Simulation summary

When Li2HoYTe4 [#164] is calculated with HSE06 (remark: 4f levels left out), the theoretical minimum direct energy gap is 2.44 eV and the theoretical band gap with SOC is 1.23 eV.

We ran HSE06 on KBa4LaIn4O12 [#65] and found that its theoretical band gap is 2.25 eV.